{"formula": "FeO4Ru", "sg": "P2/c, No. 13", "xc": "r²SCAN+U", "theoretical band gap [eV]": 0.05}
{"formula": "CoO7SeW", "sg": "Pmn2_1, No. 31", "xc": "r²SCAN+U+rVV10", "theoretical band gap [eV]": 2.57}
{"formula": "Ir5Sc2Ta3", "sg": "P4/mmm, No. 123", "xc": "r²SCAN", "theoretical band gap [eV]": 0.00}
{"formula": "MgSO4·4H2O", "sg": "P1, No. 1", "xc": "HSE06", "theoretical band gap [eV]": 7.28}